Calculated properties

compound; method; remark; calculated electronic band gap ignoring tail states [eV]
amorphous Ge18Ga12Se70; r2SCAN+D3; a learned potential made the glass; 1.51
amorphous Ge34Se66; r2SCAN+D3; a learned potential made the glass; 1.78